[HSE] CMo4N5NbW (Pm): calculated VBM–CBM gap = 0.0 eV